DFT results

Formula & System & Theory & Remark & Q$_{Bader}$ of Cu (ground state) [e] & Cu Bader charge (core-hole state, incl. hole charge) [e] & Peak-to-peak variation of the initial-state copper 2p3/2 shift among like atoms [eV] \\
\hline
Cu(110) (clean surface) & surface Cu atom (bonded to 7 Cu, and to Cl of the adsorbate; 0.1 Å above the adsorbate-free surface's top heavy atom; one of 4 alike) beside the adsorbed product of the step MoCl5 → MoCl4* + Cl*, coverage 0.93 per nm² & r²SCAN on r²SCAN+rVV10 geometries & the product may have lower forms & 0.16 & 0.63 & 0.16 \\